First-principles data

* wurtzite aluminium nitride in P6_3mc, No. 186, Li incorporated on the Al sublattice (Li(Al)): DD-RSH-CAM nearest-neighbor Li-N distance (charge state +4) 1.88 Å, lithium displacement from the lattice site in the +4 charge state 1.40 Å, nearest-neighbor Li-N distance (charge state 0) 1.89 Å, lithium displacement from the lattice site in the 0 charge state 0.24 Å, nearest-neighbor Li-N distance (charge state -1) 1.96 Å, lithium displacement from the lattice site in the -1 charge state 0.20 Å